titanium orthosilicate (Cmmm, No. 65)
functional: DFT (LDA)
lowest optical-branch frequency at the BZ center (negative for an imaginary mode): 108.5 1/cm

β-calcium digermanide
functional: DFT-PBE
bulk modulus B: 50 GPa

AgCu<sub>4</sub>NiSn<sub>2</sub> (R3m, No. 160)
functional: WC
cell volume per atom: 14.4 Å³/atom

Mg<sub>2</sub>Pb<sub>3</sub>S<sub>4</sub>Se (Imm2, No. 44)
functional: DFT-PBEsol
unit-cell edge length a: 3.958 angstrom
lattice constant b: 5.783 angstrom
c lattice constant: 20.26 angstrom
crystal density: 6.282 g/cm3
mean nearest-neighbour distance: 2.739 angstrom
minimum distance from S to its nearest neighbors: 2.579 angstrom

AlBInN<sub>3</sub> (P3m1, No. 156)
functional: MACE-MPA-0 (machine-learned potential)
lowest optical-branch frequency at the BZ center (negative for an imaginary mode): 99.24 1/cm

HfZr2N3 (P2/m)
functional: DFT-PBE
E<sub>f</sub>: -1.71 eV atom⁻¹

Al<sub>8</sub>Cu<sub>2</sub>PtRu (C222, No. 21), -2.25% biaxial strain in the (001) plane, other dimensions held
functional: DFT-r2SCAN
mean nearest-neighbour distance: 2.498 angstrom
minimum distance from Al to its nearest neighbors: 2.517 angstrom
longest Al–X distance (X = first-shell neighbor): 3.262 angstrom

BaP<sub>2</sub>Pd<sub>2</sub> (P4/mmm, No. 123), at 1 GPa
functional: CHGNet 0.3.0 (machine-learned potential)
lowest optical-branch frequency at the BZ center (negative for an imaginary mode): -89.76 1/cm